Task: estimate the RPBE//r2SCAN+rVV10 result for the removal of one surface atom as CF2(g) on initially bare diamond(100), with symmetric dimers (2×1), after adsorbing 4.0 HF per nm² (1.01 nm² cell) (remark: not checked against measurements; an upper bound; r2SCAN+rVV10's magnetism here may be an artefact).
Answer: lowest removal energy found among the sites, with any ligands supplied by the surface 7.39 eV

Task: estimate the LAK with a full core hole on r2SCAN geometries result for an O atom (neighbours Ga at 1.86 Å (which has 4 O), Zn at 1.97 Å (4 O), Zn at 2.01 Å (4 O), Zn at 2.34 Å (4 O); 1.54 Å from the defect) at an O vacancy (charge +2; the missing O was bonded to 2 Ga and 2 Zn; nearest metals Zn at 1.6 Å, Zn at 2.1 Å, Ga at 2.4 Å, Ga at 2.9 Å and Zn at 3.1 Å) in amorphous oxide of Ga and Zn in the atomic ratio 1:2 (remark: such values missed their lab check; a learned potential made the glass; includes a lasting rearrangement of the glass).
Answer: chemical shift of the O K absorption edge onset vs. the same atom with the defect absent 0.67 eV and ΔE_centroid (O K-edge XAS, relative to the same atom without the defect) -0.37 eV